First-principles data

hydroxylated α-cristobalite SiO2(101) (single silanols, 4.9 OH/nm²), C atom (in a molecule with no bond to the surface; bonded to 3 H and Si; one of 3 alike) of intact adsorbed trimethyl(pyrrolidino)silane, at a coverage of 0.61/nm²
functional: r2SCAN ΔSCF on r2SCAN+rVV10 geometries
remark: not checked against measurements
core-level C 1s binding-energy shift (relative to C bonded to 3 H and Si in gaseous SiMe3(NC4H8)): 0.01 eV
initial-state part of the C 1s shift (relative to C bonded to 3 H and Si in gaseous SiMe3(NC4H8)): 0.66 eV
final-state (screening) part of the C 1s shift (relative to C bonded to 3 H and Si in gaseous SiMe3(NC4H8)): -0.65 eV